Within r2SCAN+rVV10, the cubic Cu (100)/tetragonal ThOTe (001) interface (remark: this method failed a lab check: work of separation) is found to have a work per unit area to separate the interface into two free surfaces of 1.04 J/m2.

the Sc/BP (110) metal-semiconductor junction was studied in r2SCAN with HSE06 band edges (remark: this method failed a lab check: a barrier's change between two contacts on one III–V crystal; this method failed a lab check: a barrier's change between two nitrides or other such compounds on Si or Ge), where its Schottky barrier Φn equals 1.27 eV and its Schottky barrier Φp equals 0.674 eV.